LDA gives Ge₂InScTe₅ (space group P3m1) a formation energy from the elements of -0.43 eV atom⁻¹. RPBE gives Ba₂NbO₆Ru (space group P4/mmm) ((001) plane strained biaxially by +3%) a near-Fermi-level density of states (DOS, window half-width ≈ 0.2 eV) of 0.281 states/eV per atom, an electron spin polarization in an energy window around EF of -51.52 % and a largest atomic spin magnetic moment of 0.809 μB.